Computed values

| Formula | System | Functional | Remark | Result |
|---|---|---|---|---|
| gaseous InBr3(CO) | name: tribromo(carbonyl)indium | B2GP-PLYP-D3(BJ)//ωB97X-D3(BJ) | not checked against measurements | IE_v 10.57 eV; IP_ad 9.82 eV; VEA 0.81 eV; adiabatic EA with the anion optimized to a complex of weakly interacting fragments 2.18 eV; E(neutral) − E(anion) at the optimised anion geometry (weakly bound fragments) 3.36 eV |
| Si | complex formed by substitutional Ge and substitutional Zn (Ge$_{\mathrm{Si}}$–Zn$_{\mathrm{Si}}$), charge -1, spin 1/2, about Cs symmetry, nucleus: Si with 4 Si at 2.35 to 2.36 Å, 5.95 Å from the atom with the most spin, mean of 2 alike | PBEsol on HSE06 geometries | sensitive to the k-mesh | Voronoi spin population of the atom 0.027 electrons |